Simulation summary

[r2SCAN+D3(BJ)] AgNS2 (space group Imm2), at 4 GPa: a-axis lattice constant = 2.716 Å, b = 8.995 Å, length of lattice vector c = 5.204 Å, ρ = 4.859 g/cm^3, ⟨d_NN⟩ = 1.767 Å, shortest center-to-vertex distance in the Ag coordination polyhedron = 2.119 Å
[r2SCAN] HgZnS2 (space group P63mc), at 3 GPa: a-axis lattice constant = 3.909 Å, length of lattice vector c = 26.25 Å, ρ = 6.309 g/cm^3, ⟨d_NN⟩ = 2.355 Å, shortest center-to-vertex distance in the S coordination polyhedron = 2.284 Å, distance from S to its farthest first-shell neighbor = 2.515 Å